| formula | symmetry | theory | average volume per atom [Å³/atom] |
|---|---|---|---|
| Cs₂BeMn₂Se₄ | P4₂/mcm | r2SCAN+rVV10 | 27.9 |